Calculated properties

Crystal & Space group & Method & Volume per atom [Å³ per atom] \\
\hline
tetragonal K$_2$BaI$_4$ & I$\bar{4}$2d & DFT (r2SCAN) & 42.6 \\
cubic LiCo$_3$C & Pm$\bar{3}$m & DFT (r2SCAN) & 10.6 \\
Rh2Pd2PtIn6 & P4/mmm & DFT-PBE & 18.9 \\
ZnBe3ReN5 & P21 & r2SCAN+rVV10 & 9.5 \\